monoclinic Fr₂BaNb₂O₇ (francium barium niobium oxide) (C2/m, No. 12) was studied in r2SCAN, where its mean electron effective mass equals 0.85 electron masses.